crystal	symmetry	system	theory	remark	result
amorphous In-Ga-Zn oxide (In:Ga:Zn = 3:1:1)	-	In atom (bonded to 5 O and 1 H; to 6 O without the defect; 2.03 Å from the defect) at interstitial H (charge -1; as H on metal; nearest metals In at 2.0 Å, In at 2.0 Å, In at 2.8 Å, In at 2.9 Å and In at 3.0 Å)	LAK on r2SCAN geometries	such values missed their lab check, which had only other elements; a learned potential made the glass; usually not the lowest form at this charge; includes a lasting rearrangement of the glass	nuclear quadrupole interaction constant C_Q(¹¹⁵In) -166 MHz
β-Ga2O3	C2/m	nitrogen dopant on an oxygen site, O site surrounded by 3 Ga atoms averaging 1.91 Å away, m_tot(q = +2) = 1 μB, m_tot(q = +1) = 0 μB, q = +1 not in its ground-state configuration	DD-r2SCAN	the host also self-traps holes; such values missed their lab check	free-to-bound emission linewidth at 0 K (hole capture in charge state +1) 0.59 eV
a-TiO2 (4.1 OH/nm²)	-	HfCl4 adsorbed on a full inhibitor layer of butanethiol (bound by BuSH + OH* → C4H9S* + H2O; 2.7 per nm²), less one molecule per cell,, 1.46 nm² surface unit cell, gas-phase pressure of 10 Pa	transition-state theory on r2SCAN+rVV10	not checked against measurements; one patch of a glass that a learned potential made; with estimated vibrations	log10(θ) at adsorption-desorption equilibrium for the intact molecule, 250 °C, reactions ignored 0.0
Sn_i in amorphous Si3N4	-	q = +2, EF = Eg/2 above the VBM, average of the lowest-energy sites of all cells	HSE06 on r2SCAN geometries	not checked against measurements; a learned potential made the glass; the guest binds to a flaw of the glass in some cells	dissolution energy with respect to a free Sn atom -0.82 eV